Calculated properties

formula, space group, functional, result
monoclinic SnLiKTe₂, C2/m, r2SCAN+rVV10, calculated lowest direct bandgap including spin-orbit interaction 1.26 eV
rhombohedral MoSc₃O₆, R-3, r2SCAN+U, ΔE_hull 18 meV per atom; calculated density 4.50 g/cm^3